Relaxed structures from a DFT study of a neutral P atom on C's site in H-covered diamond(111)

They can include metastable forms, forms that only their symmetry keeps from distorting, and reference structures, such as a clean host or a free molecule. Many lattices were held, and may come from another functional. Learned potentials proposed many of the starting structures, and made any amorphous part.

A slab (191 C, 32 H and 1 P atoms, net moment 1 μB), relaxed in r2SCAN+rVV10 with the first 48 atoms held:
224
Lattice="10.0618 0 0 -5.0309 8.7138 0 0 0 25" pbc="T T F"
H 1.258 0.726 6
H 3.773 0.726 6
H 6.289 0.726 6
H 8.804 0.726 6
H 0 2.905 6
H 2.515 2.905 6
H 5.031 2.905 6
H 7.546 2.905 6
H -1.258 5.083 6
H 1.258 5.083 6
H 3.773 5.083 6
H 6.289 5.083 6
H -2.515 7.261 6
H 0 7.261 6
H 2.515 7.261 6
H 5.031 7.261 6
C 1.258 0.726 7.08
C 3.773 0.726 7.08
C 6.289 0.726 7.08
C 8.804 0.726 7.08
C 0 2.905 7.08
C 2.515 2.905 7.08
C 5.031 2.905 7.08
C 7.546 2.905 7.08
C -1.258 5.083 7.08
C 1.258 5.083 7.08
C 3.773 5.083 7.08
C 6.289 5.083 7.08
C -2.515 7.261 7.08
C 0 7.261 7.08
C 2.515 7.261 7.08
C 5.031 7.261 7.08
C 0 0 7.594
C 2.515 0 7.594
C 5.031 0 7.594
C 7.546 0 7.594
C -1.258 2.179 7.594
C 1.258 2.179 7.594
C 3.773 2.179 7.594
C 6.289 2.179 7.594
C -2.515 4.357 7.594
C 0 4.357 7.594
C 2.515 4.357 7.594
C 5.031 4.357 7.594
C -3.773 6.535 7.594
C -1.258 6.535 7.594
C 1.258 6.535 7.594
C 3.773 6.535 7.594
C 0.001 0.001 9.135
C 2.516 0.001 9.136
C 5.032 0.001 9.135
C 7.547 0.001 9.135
C -1.257 2.179 9.136
C 1.259 2.179 9.136
C 3.774 2.179 9.136
C 6.289 2.179 9.135
C -2.515 4.358 9.136
C 0.001 4.357 9.136
C 2.516 4.357 9.136
C 5.031 4.357 9.136
C -3.773 6.536 9.136
C -1.257 6.536 9.135
C 1.259 6.536 9.135
C 3.774 6.536 9.135
C 5.032 1.453 9.65
C 7.547 1.453 9.649
C 6.289 3.631 9.65
C -2.514 5.81 9.65
C 0.001 5.81 9.65
C 2.516 5.81 9.65
C 5.031 5.81 9.65
C -1.257 7.989 9.65
C 1.259 7.989 9.649
C 3.774 7.989 9.649
C 0.001 1.453 9.65
C 2.516 1.454 9.651
C -1.256 3.631 9.65
C 1.259 3.632 9.651
C 3.774 3.631 9.651
C -3.772 7.989 9.65
C 0.002 1.454 11.194
C 2.517 1.455 11.195
C 5.032 1.454 11.193
C 7.548 1.454 11.192
C -1.255 3.632 11.194
C 1.26 3.632 11.195
C 3.774 3.632 11.195
C 6.29 3.632 11.192
C -2.513 5.811 11.192
C 0.003 5.811 11.193
C 2.517 5.811 11.193
C 5.032 5.811 11.192
C -3.771 7.99 11.194
C -1.256 7.99 11.193
C 1.26 7.989 11.192
C 3.775 7.99 11.192
C 1.26 0.73 11.71
C 3.775 0.729 11.709
C 6.291 0.728 11.706
C 8.806 0.728 11.706
C 0.004 2.906 11.71
C 2.517 2.906 11.711
C 5.032 2.906 11.708
C 7.549 2.906 11.706
C -1.254 5.085 11.706
C 1.26 5.084 11.709
C 3.774 5.084 11.708
C 6.291 5.085 11.704
C -2.513 7.265 11.706
C 0.002 7.264 11.706
C 2.517 7.263 11.706
C 5.033 7.264 11.706
C 6.291 0.729 13.247
C 8.807 0.729 13.247
C 7.549 2.907 13.246
C -1.254 5.085 13.247
C 6.292 5.086 13.242
C -2.512 7.266 13.247
C 0.003 7.264 13.247
C 2.518 7.264 13.247
C 5.033 7.265 13.246
C 1.261 0.731 13.254
C 3.776 0.73 13.252
C 0.005 2.907 13.254
C 2.518 2.907 13.256
C 5.032 2.907 13.251
C 1.261 5.085 13.252
C 3.775 5.085 13.251
C 0.002 0.004 13.761
C 2.519 0.006 13.765
C 5.034 0.003 13.761
C 7.549 0.003 13.759
C -1.254 2.181 13.761
C 1.263 2.183 13.774
C 3.774 2.181 13.771
C 6.291 2.181 13.76
C -2.512 4.361 13.755
C 0.006 4.359 13.765
C 2.517 4.358 13.771
C 5.035 4.36 13.758
C -3.77 6.538 13.755
C -1.255 6.538 13.758
C 1.261 6.538 13.761
C 3.775 6.538 13.76
C 0.002 0.003 15.299
C 2.519 0.004 15.308
C 5.034 0.003 15.3
C 7.549 0.003 15.299
C -1.256 2.181 15.299
C 1.263 2.183 15.328
C 3.775 2.182 15.32
C 6.292 2.181 15.299
C -2.513 4.361 15.29
C 0.004 4.36 15.308
C 2.519 4.359 15.32
C 5.038 4.362 15.294
C -3.769 6.538 15.29
C -1.255 6.538 15.294
C 1.261 6.539 15.3
C 3.776 6.539 15.299
C 0.001 1.454 15.819
C 2.519 1.457 15.848
C 5.034 1.454 15.817
C 7.549 1.455 15.81
C -1.26 3.635 15.805
C 1.262 3.633 15.848
C 3.782 3.637 15.823
C 6.296 3.635 15.804
C -2.513 5.812 15.804
C 0.001 5.815 15.81
C 2.518 5.813 15.817
C 5.037 5.815 15.804
C -3.772 7.985 15.805
C -1.253 7.987 15.81
C 1.261 7.991 15.811
C 3.775 7.991 15.81
C -1.28 3.637 17.343
C 6.308 3.635 17.346
C 5.043 5.826 17.346
C -3.781 7.967 17.343
C -0.007 1.449 17.363
C 2.515 1.359 17.415
C 5.039 1.452 17.362
C 7.548 1.455 17.356
C 1.176 3.679 17.415
C 3.86 3.682 17.359
C -2.514 5.811 17.351
C -0.01 5.829 17.352
C 2.518 5.818 17.362
C -1.247 7.971 17.352
C 1.261 7.991 17.358
C 3.775 7.99 17.356
C 6.294 0.728 17.846
C 8.801 0.726 17.846
C 5.077 2.918 17.841
C 7.546 2.912 17.836
C -1.263 5.089 17.838
C 3.807 5.118 17.841
C 6.295 5.088 17.837
C -2.515 7.256 17.837
C -0.001 7.262 17.841
C 2.519 7.267 17.846
C 5.035 7.259 17.836
C 1.236 0.669 17.853
C 3.796 0.68 17.861
C -0.061 2.916 17.853
C 1.228 5.127 17.861
P 2.518 2.907 18.305
H 5.085 2.923 18.947
H 7.547 2.919 18.942
H -1.263 5.082 18.944
H 3.816 5.123 18.947
H 6.292 5.086 18.943
H -2.52 7.259 18.944
H -0.005 7.26 18.947
H 5.042 7.257 18.942
H 1.203 0.624 18.952
H 3.824 0.65 18.967
H 6.297 0.728 18.952
H 8.799 0.724 18.951
H -0.117 2.91 18.952
H 1.216 5.166 18.967
H 2.52 7.27 18.952
H 1.68 2.423 19.545

A slab (191 C, 32 H and 1 P atoms, net moment 1 μB), relaxed in r2SCAN+rVV10 with the first 48 atoms held:
224
Lattice="10.0618 0 0 -5.0309 8.7138 0 0 0 25" pbc="T T F"
H 1.258 0.726 6
H 3.773 0.726 6
H 6.289 0.726 6
H 8.804 0.726 6
H 0 2.905 6
H 2.515 2.905 6
H 5.031 2.905 6
H 7.546 2.905 6
H -1.258 5.083 6
H 1.258 5.083 6
H 3.773 5.083 6
H 6.289 5.083 6
H -2.515 7.261 6
H 0 7.261 6
H 2.515 7.261 6
H 5.031 7.261 6
C 1.258 0.726 7.08
C 3.773 0.726 7.08
C 6.289 0.726 7.08
C 8.804 0.726 7.08
C 0 2.905 7.08
C 2.515 2.905 7.08
C 5.031 2.905 7.08
C 7.546 2.905 7.08
C -1.258 5.083 7.08
C 1.258 5.083 7.08
C 3.773 5.083 7.08
C 6.289 5.083 7.08
C -2.515 7.261 7.08
C 0 7.261 7.08
C 2.515 7.261 7.08
C 5.031 7.261 7.08
C 0 0 7.594
C 2.515 0 7.594
C 5.031 0 7.594
C 7.546 0 7.594
C -1.258 2.179 7.594
C 1.258 2.179 7.594
C 3.773 2.179 7.594
C 6.289 2.179 7.594
C -2.515 4.357 7.594
C 0 4.357 7.594
C 2.515 4.357 7.594
C 5.031 4.357 7.594
C -3.773 6.535 7.594
C -1.258 6.535 7.594
C 1.258 6.535 7.594
C 3.773 6.535 7.594
C 2.514 0 9.135
C 5.03 0 9.135
C 7.545 0 9.135
C 10.061 0 9.135
C 1.257 2.178 9.135
C 3.772 2.178 9.135
C 6.287 2.178 9.135
C 8.803 2.178 9.135
C -0.001 4.357 9.135
C 2.514 4.357 9.135
C 5.03 4.357 9.135
C 7.545 4.357 9.135
C -1.259 6.535 9.135
C 1.256 6.535 9.135
C 3.772 6.535 9.135
C 6.287 6.535 9.135
C -0.001 1.452 9.65
C 5.029 1.452 9.65
C 7.545 1.452 9.65
C -1.259 3.63 9.65
C 1.256 3.63 9.65
C 3.772 3.63 9.65
C 6.287 3.63 9.65
C -2.517 5.809 9.65
C 2.514 5.809 9.65
C -3.775 7.987 9.65
C -1.259 7.987 9.65
C 1.256 7.987 9.65
C 3.772 7.987 9.65
C 2.514 1.452 9.65
C -0.001 5.809 9.65
C 5.029 5.809 9.65
C -0.003 1.451 11.193
C 2.513 1.451 11.194
C 5.028 1.451 11.193
C 7.544 1.451 11.193
C -1.261 3.63 11.193
C 1.255 3.63 11.193
C 3.77 3.63 11.193
C 6.286 3.63 11.193
C -2.518 5.808 11.193
C -0.003 5.808 11.193
C 2.513 5.808 11.192
C 5.028 5.808 11.193
C -3.776 7.987 11.193
C -1.26 7.987 11.193
C 1.255 7.987 11.192
C 3.77 7.987 11.192
C 1.255 0.725 11.707
C 3.77 0.725 11.707
C 6.285 0.725 11.707
C 8.801 0.725 11.707
C -0.003 2.904 11.706
C 2.513 2.903 11.707
C 5.028 2.904 11.706
C 7.543 2.903 11.707
C -1.261 5.082 11.708
C 1.255 5.082 11.707
C 3.77 5.082 11.707
C 6.285 5.082 11.707
C -2.519 7.26 11.706
C -0.003 7.26 11.707
C 2.512 7.26 11.706
C 5.028 7.261 11.707
C 1.252 0.724 13.25
C 3.77 0.723 13.25
C 6.284 0.724 13.248
C 8.8 0.724 13.248
C -0.006 2.904 13.246
C 2.511 2.904 13.25
C 5.028 2.904 13.246
C 7.542 2.903 13.249
C -1.262 5.081 13.25
C 1.254 5.081 13.248
C 3.769 5.081 13.248
C 6.285 5.081 13.249
C -2.52 7.258 13.247
C -0.004 7.259 13.249
C 2.511 7.259 13.246
C 5.027 7.26 13.248
C 1.25 2.179 13.759
C 3.773 2.179 13.759
C 6.284 2.176 13.761
C 8.8 2.176 13.762
C -0.004 4.354 13.762
C 2.511 4.355 13.763
C 5.026 4.354 13.762
C 7.542 4.355 13.763
C -1.262 6.534 13.762
C 1.254 6.533 13.76
C 3.768 6.534 13.76
C 6.284 6.534 13.762
C -2.52 8.707 13.759
C -0.004 8.711 13.763
C 2.511 8.711 13.76
C 5.026 8.711 13.763
C 1.242 2.182 15.301
C 3.78 2.182 15.301
C 6.285 2.176 15.302
C 8.798 2.176 15.302
C -0.006 4.355 15.302
C 2.511 4.357 15.306
C 5.027 4.355 15.302
C 7.541 4.354 15.303
C -1.262 6.531 15.302
C 1.253 6.532 15.299
C 3.768 6.533 15.299
C 6.284 6.531 15.302
C -2.52 8.698 15.301
C -0.002 8.709 15.306
C 2.51 8.71 15.299
C 5.024 8.71 15.306
C -0.01 1.445 15.823
C 2.511 1.45 15.767
C 5.031 1.445 15.823
C 7.542 1.449 15.81
C -1.263 3.628 15.817
C 1.254 3.634 15.823
C 3.768 3.635 15.823
C 6.284 3.628 15.816
C -2.52 5.806 15.817
C -0.005 5.806 15.81
C 2.51 5.809 15.814
C 5.026 5.806 15.81
C -3.784 7.982 15.823
C -1.256 7.982 15.823
C 1.255 7.983 15.814
C 3.766 7.983 15.814
C -0.051 1.447 17.379
C 5.075 1.447 17.38
C 7.542 1.45 17.351
C -1.267 3.63 17.364
C 6.289 3.63 17.364
C 1.231 3.67 17.38
C 3.791 3.671 17.38
C -2.52 5.801 17.364
C -0.006 5.805 17.351
C 2.511 5.814 17.359
C 5.028 5.806 17.351
C -3.803 7.945 17.38
C -1.236 7.944 17.38
C 1.26 7.98 17.359
C 3.762 7.98 17.359
P 2.512 1.45 17.542
C 6.318 0.723 17.849
C 8.768 0.723 17.849
C 1.237 5.108 17.85
C 3.785 5.109 17.849
C 0.012 7.23 17.85
C 5.011 7.231 17.849
C 2.511 7.258 17.849
C -0.017 2.909 17.869
C 5.039 2.908 17.869
C 7.542 2.901 17.851
C -1.262 5.079 17.852
C 6.284 5.08 17.851
C -2.52 7.244 17.869
C 1.087 0.627 17.981
C 3.937 0.626 17.982
C 2.511 3.095 17.982
H 6.328 0.726 18.955
H 8.759 0.727 18.954
H -0.023 2.913 18.974
H 5.048 2.912 18.975
H 7.543 2.894 18.956
H -1.255 5.083 18.957
H 1.23 5.116 18.955
H 3.793 5.117 18.955
H 6.279 5.084 18.956
H -2.519 7.236 18.974
H 0.015 7.22 18.955
H 5.009 7.221 18.954
H 2.511 7.259 18.954
H 0.986 0.569 19.08
H 4.039 0.568 19.081
H 2.511 3.211 19.081

A slab (191 C, 32 H and 1 P atoms, net moment 1 μB), relaxed in r2SCAN+rVV10 with the first 48 atoms held:
224
Lattice="10.0618 0 0 -5.0309 8.7138 0 0 0 25" pbc="T T F"
H 1.258 0.726 6
H 3.773 0.726 6
H 6.289 0.726 6
H 8.804 0.726 6
H 0 2.905 6
H 2.515 2.905 6
H 5.031 2.905 6
H 7.546 2.905 6
H -1.258 5.083 6
H 1.258 5.083 6
H 3.773 5.083 6
H 6.289 5.083 6
H -2.515 7.261 6
H 0 7.261 6
H 2.515 7.261 6
H 5.031 7.261 6
C 1.258 0.726 7.08
C 3.773 0.726 7.08
C 6.289 0.726 7.08
C 8.804 0.726 7.08
C 0 2.905 7.08
C 2.515 2.905 7.08
C 5.031 2.905 7.08
C 7.546 2.905 7.08
C -1.258 5.083 7.08
C 1.258 5.083 7.08
C 3.773 5.083 7.08
C 6.289 5.083 7.08
C -2.515 7.261 7.08
C 0 7.261 7.08
C 2.515 7.261 7.08
C 5.031 7.261 7.08
C 0 0 7.594
C 2.515 0 7.594
C 5.031 0 7.594
C 7.546 0 7.594
C -1.258 2.179 7.594
C 1.258 2.179 7.594
C 3.773 2.179 7.594
C 6.289 2.179 7.594
C -2.515 4.357 7.594
C 0 4.357 7.594
C 2.515 4.357 7.594
C 5.031 4.357 7.594
C -3.773 6.535 7.594
C -1.258 6.535 7.594
C 1.258 6.535 7.594
C 3.773 6.535 7.594
C 2.514 0 9.136
C 5.03 0 9.135
C 7.545 0 9.135
C 10.06 0 9.135
C 1.257 2.178 9.136
C 3.772 2.178 9.136
C 6.288 2.178 9.135
C 8.803 2.178 9.135
C -0.001 4.357 9.135
C 2.514 4.357 9.135
C 5.03 4.357 9.135
C 7.545 4.357 9.133
C -1.259 6.535 9.135
C 1.257 6.535 9.135
C 3.772 6.535 9.135
C 6.287 6.535 9.135
C -0.002 1.452 9.65
C 5.03 1.452 9.65
C 7.545 1.452 9.65
C -1.26 3.631 9.648
C 1.257 3.631 9.65
C 3.772 3.631 9.65
C 6.288 3.631 9.648
C -2.517 5.808 9.648
C -0.001 5.809 9.65
C 5.029 5.809 9.65
C -3.775 7.988 9.649
C -1.259 7.987 9.65
C 2.514 1.452 9.651
C 2.514 5.809 9.65
C 1.256 7.987 9.65
C 3.772 7.987 9.65
C -0.004 1.452 11.192
C 2.513 1.452 11.195
C 5.03 1.452 11.192
C 7.544 1.452 11.193
C -1.262 3.631 11.189
C 1.254 3.632 11.192
C 3.771 3.632 11.192
C 6.288 3.631 11.189
C -2.518 5.806 11.189
C -0.003 5.809 11.193
C 2.513 5.809 11.194
C 5.028 5.809 11.193
C -3.777 7.986 11.192
C -1.26 7.986 11.192
C 1.255 7.987 11.194
C 3.77 7.987 11.194
C 1.254 0.725 11.707
C 3.771 0.725 11.707
C 6.286 0.725 11.708
C 8.8 0.725 11.708
C -0.008 2.906 11.701
C 2.512 2.905 11.707
C 5.032 2.906 11.701
C 7.543 2.904 11.706
C -1.261 5.082 11.706
C 1.255 5.083 11.708
C 3.77 5.083 11.708
C 6.286 5.082 11.706
C -2.519 7.256 11.701
C -0.003 7.26 11.708
C 2.512 7.261 11.709
C 5.027 7.261 11.708
C -0.015 2.909 13.237
C 5.037 2.909 13.237
C 7.542 2.904 13.249
C -1.263 5.081 13.249
C 6.285 5.082 13.249
C -2.52 7.248 13.237
C 1.248 0.722 13.25
C 3.774 0.722 13.25
C 6.286 0.725 13.251
C 8.798 0.725 13.251
C 2.511 2.91 13.25
C 1.253 5.084 13.251
C 3.77 5.084 13.251
C -0.003 7.259 13.251
C 2.511 7.26 13.251
C 5.025 7.259 13.251
C 1.235 2.188 13.744
C 3.788 2.188 13.744
C -2.52 8.691 13.744
C 6.288 2.177 13.763
C 8.796 2.177 13.763
C -0.006 4.359 13.763
C 2.511 4.359 13.766
C 5.028 4.359 13.763
C 7.542 4.355 13.765
C -1.26 6.53 13.763
C 1.254 6.534 13.765
C 3.768 6.534 13.765
C 6.282 6.531 13.763
C -0.001 8.71 13.766
C 2.511 8.711 13.765
C 5.023 8.711 13.766
C 1.138 2.243 15.278
C 3.884 2.243 15.278
C 6.302 2.177 15.31
C 8.781 2.177 15.311
C -0.015 4.37 15.311
C 2.51 4.363 15.309
C 5.035 4.371 15.31
C 7.541 4.355 15.309
C -1.255 6.517 15.31
C 1.253 6.533 15.307
C 3.767 6.534 15.307
C 6.275 6.518 15.311
C -2.52 8.579 15.278
C 0.002 8.708 15.309
C 2.51 8.711 15.307
C 5.019 8.708 15.309
C -0.045 1.451 15.831
C 5.066 1.451 15.831
C 7.541 1.45 15.822
C -1.268 3.631 15.825
C 6.288 3.631 15.825
C 1.232 3.663 15.831
C 3.789 3.663 15.832
C -2.521 5.802 15.825
C -0.006 5.807 15.822
C 2.51 5.811 15.823
C 5.026 5.807 15.822
C -3.798 7.951 15.831
C -1.244 7.95 15.831
C 1.256 7.983 15.823
C 3.764 7.984 15.823
P 2.511 1.451 15.887
C -0.018 1.452 17.393
C 5.038 1.452 17.393
C 7.541 1.451 17.37
C -1.267 3.63 17.373
C 1.244 3.638 17.393
C 3.776 3.638 17.393
C 6.286 3.63 17.374
C -2.521 5.803 17.373
C -0.007 5.806 17.37
C 2.51 5.809 17.372
C 5.026 5.807 17.37
C -3.783 7.974 17.393
C -1.259 7.974 17.393
C 1.254 7.984 17.372
C 3.765 7.984 17.372
C 2.51 1.45 17.619
C 1.211 0.7 17.949
C 3.81 0.7 17.949
C 6.293 0.722 17.866
C 8.789 0.722 17.866
C -0.014 2.907 17.875
C 5.034 2.907 17.875
C 7.541 2.903 17.862
C 2.51 2.951 17.949
C -1.264 5.08 17.862
C 1.248 5.09 17.866
C 3.771 5.09 17.866
C 6.283 5.08 17.862
C -2.521 7.25 17.875
C 0.001 7.251 17.866
C 2.51 7.259 17.861
C 5.019 7.251 17.866
H 1.111 0.642 19.047
H 3.912 0.641 19.047
H 6.305 0.719 18.971
H 8.779 0.719 18.971
H -0.022 2.912 18.98
H 5.043 2.912 18.98
H 7.541 2.901 18.967
H 2.511 3.068 19.047
H -1.262 5.081 18.967
H 1.246 5.101 18.971
H 3.775 5.101 18.971
H 6.283 5.082 18.967
H -2.52 7.24 18.979
H 0.009 7.243 18.971
H 5.012 7.244 18.971
H 2.51 7.259 18.966

A slab (191 C, 32 H and 1 P atoms, net moment 1 μB), relaxed in r2SCAN+rVV10 with the first 48 atoms held:
224
Lattice="10.0618 0 0 -5.0309 8.7138 0 0 0 25" pbc="T T F"
H 1.258 0.726 6
H 3.773 0.726 6
H 6.289 0.726 6
H 8.804 0.726 6
H 0 2.905 6
H 2.515 2.905 6
H 5.031 2.905 6
H 7.546 2.905 6
H -1.258 5.083 6
H 1.258 5.083 6
H 3.773 5.083 6
H 6.289 5.083 6
H -2.515 7.261 6
H 0 7.261 6
H 2.515 7.261 6
H 5.031 7.261 6
C 1.258 0.726 7.08
C 3.773 0.726 7.08
C 6.289 0.726 7.08
C 8.804 0.726 7.08
C 0 2.905 7.08
C 2.515 2.905 7.08
C 5.031 2.905 7.08
C 7.546 2.905 7.08
C -1.258 5.083 7.08
C 1.258 5.083 7.08
C 3.773 5.083 7.08
C 6.289 5.083 7.08
C -2.515 7.261 7.08
C 0 7.261 7.08
C 2.515 7.261 7.08
C 5.031 7.261 7.08
C 0 0 7.594
C 2.515 0 7.594
C 5.031 0 7.594
C 7.546 0 7.594
C -1.258 2.179 7.594
C 1.258 2.179 7.594
C 3.773 2.179 7.594
C 6.289 2.179 7.594
C -2.515 4.357 7.594
C 0 4.357 7.594
C 2.515 4.357 7.594
C 5.031 4.357 7.594
C -3.773 6.535 7.594
C -1.258 6.535 7.594
C 1.258 6.535 7.594
C 3.773 6.535 7.594
C 5.03 0 9.136
C 7.545 0 9.136
C 1.257 2.178 9.135
C 3.773 2.178 9.134
C 6.288 2.178 9.136
C 8.802 2.178 9.134
C -0.002 4.358 9.134
C 2.515 4.358 9.134
C 5.031 4.357 9.134
C 7.544 4.357 9.134
C -1.259 6.535 9.136
C 1.257 6.536 9.136
C 3.772 6.535 9.136
C 6.288 6.534 9.134
C -2.516 8.713 9.134
C 5.029 8.713 9.134
C -0.003 1.451 9.647
C 2.516 1.451 9.647
C -1.262 3.632 9.646
C 1.257 3.632 9.647
C 3.775 3.632 9.646
C -3.774 7.984 9.646
C 5.03 1.452 9.651
C 7.545 1.452 9.651
C 6.287 3.631 9.651
C -2.517 5.809 9.651
C -0.001 5.809 9.651
C 2.514 5.81 9.651
C 5.03 5.809 9.651
C -1.259 7.987 9.651
C 1.256 7.987 9.652
C 3.771 7.987 9.651
C -0.006 1.45 11.188
C 2.516 1.45 11.188
C 5.029 1.451 11.195
C 7.543 1.451 11.195
C -1.266 3.633 11.185
C 1.255 3.634 11.188
C 3.776 3.633 11.185
C 6.286 3.63 11.196
C -2.518 5.808 11.196
C -0.003 5.81 11.196
C 2.513 5.81 11.195
C 5.029 5.809 11.196
C -3.776 7.981 11.185
C -1.26 7.986 11.195
C 1.255 7.987 11.197
C 3.77 7.986 11.195
C 1.255 0.713 11.689
C 3.772 0.724 11.709
C 6.286 0.725 11.712
C 8.8 0.725 11.709
C -0.014 2.91 11.689
C 2.524 2.91 11.689
C 5.03 2.904 11.709
C 7.542 2.904 11.709
C -1.261 5.083 11.709
C 1.255 5.084 11.709
C 3.771 5.083 11.709
C 6.286 5.082 11.712
C -2.518 7.259 11.709
C -0.003 7.261 11.712
C 2.512 7.261 11.712
C 5.028 7.26 11.709
C 1.254 0.703 13.22
C -0.023 2.914 13.22
C 2.531 2.914 13.22
C 3.773 0.722 13.253
C 6.285 0.724 13.255
C 8.797 0.723 13.254
C 5.03 2.904 13.254
C 7.54 2.904 13.254
C -1.264 5.084 13.255
C 1.254 5.086 13.253
C 3.771 5.084 13.254
C 6.285 5.082 13.257
C -2.518 7.257 13.255
C -0.004 7.26 13.255
C 2.511 7.26 13.255
C 5.026 7.257 13.255
C 1.254 2.177 13.628
C 3.776 2.173 13.767
C 6.285 2.176 13.771
C 8.793 2.174 13.767
C -0.004 4.363 13.767
C 2.512 4.363 13.767
C 5.027 4.355 13.772
C 7.542 4.355 13.772
C -1.261 6.534 13.771
C 1.254 6.536 13.771
C 3.768 6.535 13.771
C 6.285 6.534 13.772
C -2.513 8.708 13.767
C -0.002 8.711 13.771
C 2.509 8.711 13.771
C 5.021 8.708 13.767
P 1.254 2.176 15.33
C 3.809 2.174 15.322
C 6.284 2.175 15.318
C 8.76 2.174 15.323
C -0.022 4.39 15.323
C 2.53 4.391 15.323
C 5.029 4.356 15.316
C 7.539 4.356 15.317
C -1.262 6.533 15.318
C 1.253 6.538 15.315
C 3.768 6.534 15.318
C 6.284 6.53 15.317
C -2.498 8.678 15.323
C 0 8.709 15.315
C 2.507 8.709 15.315
C 5.005 8.678 15.323
C 5.046 1.448 15.835
C 7.523 1.449 15.835
C -1.27 3.633 15.84
C 3.776 3.633 15.84
C 6.284 3.628 15.831
C -2.52 5.807 15.832
C -0.013 5.824 15.835
C 2.519 5.824 15.835
C 5.026 5.807 15.831
C -3.778 7.977 15.84
C -1.252 7.97 15.835
C 1.253 7.985 15.831
C 3.758 7.97 15.835
C -0.126 1.38 15.897
C 2.633 1.38 15.896
C 1.254 3.769 15.896
C -0.029 1.436 17.442
C 2.537 1.435 17.442
C 5.033 1.449 17.391
C 7.536 1.449 17.391
C -1.268 3.631 17.39
C 3.774 3.631 17.39
C 6.284 3.629 17.38
C 1.253 3.657 17.442
C -2.521 5.806 17.38
C -0.007 5.812 17.391
C 2.513 5.812 17.391
C 5.027 5.806 17.38
C -3.778 7.979 17.39
C -1.259 7.98 17.39
C 1.253 7.985 17.382
C 3.765 7.98 17.39
C 1.254 0.711 17.899
C 3.79 0.711 17.911
C 6.284 0.722 17.876
C 8.779 0.711 17.911
C -0.015 2.909 17.899
C 2.522 2.908 17.899
C 5.031 2.903 17.875
C 7.537 2.903 17.875
C -1.266 5.084 17.875
C 1.253 5.105 17.911
C 3.772 5.084 17.875
C 6.284 5.08 17.869
C -2.519 7.254 17.875
C -0.004 7.259 17.876
C 2.51 7.26 17.876
C 5.025 7.254 17.875
H 1.254 0.696 19.003
H 3.824 0.692 19.014
H 6.285 0.719 18.981
H 8.747 0.693 19.014
H -0.028 2.917 19.003
H 2.536 2.916 19.003
H 5.035 2.907 18.98
H 7.534 2.907 18.98
H -1.271 5.085 18.98
H 1.254 5.144 19.014
H 3.778 5.086 18.98
H 6.285 5.081 18.973
H -2.52 7.249 18.98
H 5.027 7.249 18.98
H 0 7.261 18.981
H 2.507 7.262 18.981
